Computed values

formula & case & theory & remark & result \\
\hline
Langmuir–Hinshelwood step TiF$_{4}$* + Al* → TiF$_{3}$* + AlF* on Al-precovered (17.1 Al per nm²), Al-terminated Al$_{3}$Ti(110) & cell cross-section 1.4 nm^2 & rev-vdW-DF2 & a structure isn't fully relaxed; the surface itself rearranges; the barrier may be too low, as DFT didn't follow the whole path; DFT didn't follow the whole path & Ti-F bond length in the transition state (breaking bond) 1.95 Å; F–Al distance in the transition state, forming bond 3.69 Å; magnitude of the imaginary frequency at the transition state in the rigid-slab approximation 28 1/cm; Bader charge on the adsorbate in the transition state (net) -0.93 e; ΔE$_{ZPE}$‡ for the forward reaction -0.01 eV \\
reaction of adsorbed TiF with adsorbed H to give adsorbed Ti and adsorbed HF on Si/Ti-terminated Ti$_{5}$Si$_{3}$(0001) & - & rev-vdW-DF2 & - & Ti-F bond length in the transition state (breaking bond) 3.27 Å; F–H distance in the transition state, forming bond 1.11 Å; magnitude of the imaginary frequency at the transition state in the rigid-slab approximation 473 1/cm; Bader charge on the adsorbate in the transition state (net) 0.53 e; ΔE$_{ZPE}$‡ for the forward reaction -0.08 eV \\